{"formula": "ScInGa2O6", "sg": "R3", "xc": "SevenNet-0+D3(BJ) (machine-learned potential)", "isotropic shear modulus μ (Hill approximation) [GPa]": 68.16, "modulus of elasticity (Hill average) [GPa]": 182.2, "C11 [GPa]": 302.0, "C12 [GPa]": 158.2, "C13 [GPa]": 126.5, "C33 [GPa]": 258.5}
{"formula": "F₂HP", "sg": "P2₁2₁2₁", "case": "-1.5% biaxial strain in the (001) plane", "xc": "HSE06@PBE", "calculated band gap [eV]": 4.09}